DFT results

optB88-vdW//rev-vdW-DF2 run on reaction Ni(CH3CH(CH2)CH3)Cl* → Ni(CH3C(CH2)CH3)Cl* + H* on Al-terminated NiAl(100) (remark: this method puts whole depositions too far uphill; a bond is so stretched that an adsorbate may be little more than its pieces) finished: reaction energy (each species adsorbed separately) = -0.35 eV
HSE06-D3(BJ)//r2SCAN+rVV10 run on Ge(111) with a single hydrogen atom chemisorbed on each first-layer germanium atom, etch step (*Ge)GeH3 + *Ge-H → *Ge + *Ge + GeH4(g) (GeH4 leaving, with a neighbour's H; once the site has reacted with 2 H2), 1.25 nm² cell (remark: r2SCAN+rVV10 missed its lab check on desorption; may include the relief of strain in an etched pit) finished: reaction energy (to the separated products) = 1.26 eV, desorption energy of the gaseous product = 0.31 eV
optB88-vdW//rev-vdW-DF2 run on cleavage of hydrogen from surface-bound C2H6, with C2H5 and H both staying adsorbed, on Ni2Al3(10-11) terminated by aluminum (remark: not checked against measurements) finished: reaction energy (each species adsorbed separately) = -0.51 eV
RPBE//rev-vdW-DF2 run on reaction cyclo[C(CH3)(NCH3)N(CH3)SiH2]* → SiH2N(C(CH3)(NCH3))(CH3)* on Ni/Si-terminated NiSi(010) (axes b < a < c) (remark: not checked against measurements; a bond is so stretched that an adsorbate may be little more than its pieces) finished: reaction energy (each species adsorbed separately) = -0.82 eV
rev-vdW-DF2//r2SCAN+rVV10 run on SiO2(101) (α-cristobalite, 4.9 single silanols/nm²), reaction O-AlMe2* + MeNH2 → O-AlMe(NHMe)* + CH4 (co-reactant's ligand exchange; following O-H* + AlMe3 → O-AlMe2* + CH4; the grafted Al is bonded to one O and one OH of the surface), 1.63 nm² cell (remark: not checked against measurements) finished: reaction energy (from the separated reactants to the separated products, at the best site found) = -1.27 eV, reaction energy (from the separated reactants to the adsorbed products, before desorption) = -0.55 eV
optB88-vdW//rev-vdW-DF2 run on HCHO* → HCO* + H* step on an Ru(0001) slab with 3.1 Me-amd per nm² already adsorbed, 1.59 nm² cell, Me-amd: N,N'-dimethylacetamidinate (remark: not checked against measurements; an adsorbed state may be short-lived) finished: reaction energy (each species adsorbed separately) = -0.32 eV
RPBE//rev-vdW-DF2 run on the reaction Ti(CH3)(NH2)Cp2* + H* → Ti(NH2)Cp2* + CH4* on N/Ti-terminated TiN(100) (remark: this method puts whole depositions too far uphill) finished: reaction energy (each species adsorbed separately) = -0.82 eV
r2SCAN+rVV10 run on non-crystalline SiC hydrogenated to 42 at.% H (cell formula Si40C44H60), reaction Si-C + HBr → Si-Br + H-C of one molecule with one Si-C bond, at one 1.92 Å bond picked as typical, with the attacked Si bonded to 4 C, and the leaving C to 2 H and 2 Si at angles of 103°, 109° and 120° to the bond (remark: this method missed its lab check on reaction energies; the glass is a bond-switching model) finished: reaction energy (from the free gas and the empty glass, negative if favourable) = 2.25 eV
HSE06-D3(BJ)//r2SCAN+rVV10 run on stepped Si(001)-2x1:H surface, SB steps, rebonded edge structure, reaction H* + H* → H2(g) (recombinative desorption) at the two atoms of the upper terrace's last dimer (Si-H and Ge-H), 4.73 nm² cell (remark: not checked against measurements) finished: reaction energy (to the separated products) = 1.80 eV, reaction energy (to the adsorbed products, before desorption) = 1.72 eV, desorption energy of the gaseous product = 0.07 eV
RPBE//rev-vdW-DF2 run on reaction SiN(CH3)2* + H* → HN(CH3)2* + Si* on Si-terminated ZrSi2(021) (axes c < a < b) (remark: not checked against measurements) finished: reaction energy (each species adsorbed separately) = 0.79 eV
RPBE//r2SCAN+rVV10 run on bare Pt(111), reaction NMe2* → NMe* + CH3* (ligand's decomposition on a metal; following HNMe2 → NMe2* + H), 1.07 nm² cell (remark: not checked against measurements; its electronic state is in doubt; the initial surface has a lower form) finished: reaction energy = -0.09 eV, reaction energy (to the product, at the best site found) = -0.56 eV
RPBE//rev-vdW-DF2 run on Al(CH3)2* + RuCl2(CO)3* -> Al(CH3)2Cl* + RuCl(CO)3* on Al/Ru-terminated RuAl (110) (remark: this method puts whole depositions too far uphill) finished: reaction energy (each species adsorbed separately) = -0.49 eV
r2SCAN+rVV10//rev-vdW-DF2 run on MoF6* → MoF5* + F* on Mo(110) precovered with 10.7 F/nm², 1.12 nm² cell (remark: this method puts whole depositions too far uphill; the layer rearranges into a higher form than its reference, and a lower one may exist; an adsorbed state may be short-lived; it may split as it lands; the layer has a lower arrangement that the search missed) finished: reaction energy (each species adsorbed separately) = -1.27 eV
r2SCAN+rVV10//rev-vdW-DF2 run on the reaction cyclo[CH2CH2CH2CHCH]* → cyclo[CH2CH2CHCHCH]* + H* on Hf/N-terminated HfN(100) (remark: not checked against measurements) finished: reaction energy (each species adsorbed separately) = -0.17 eV
rev-vdW-DF2 on r2SCAN+rVV10 geometries run on hydrogenated silicon-rich silicon nitride (SRN, a-SiN:H, H atomic fraction 13%) represented by Si52N56H16, reaction Si-Si + NH3 → Si-NH2 + H-Si of one molecule with one Si-Si bond, at one 2.34 Å bond picked as typical, with the attacked Si bonded to 3 N and 1 Si, and the leaving Si to 2 N and 2 Si at angles of 98°, 118° and 121° to the bond (remark: the same calculation in r2SCAN+rVV10 missed its lab check on reaction energies; the glass is a bond-switching model; other bonds change too) finished: reaction energy (from the free gas and the empty glass, negative if favourable) = 1.23 eV
RPBE//rev-vdW-DF2 run on bond-breaking step NH3* → NH2* + H* on chlorine-precovered iridium (111), 7.8 Cl nm⁻², 1.03 nm² cell (remark: not checked against measurements; the layer rearranges into a higher form than its reference, and a lower one may exist; the search may have missed a lower arrangement of the layer) finished: reaction energy (each species adsorbed separately) = 1.56 eV